Computed values

We ran r2SCAN on Ag on the Be site in α-beryllium oxide and found that its shortest Ag–O bond length, q = -3 is 2.14 Å and its magnitude of the Ag displacement from its lattice site for defect charge -3 is 0.13 Å.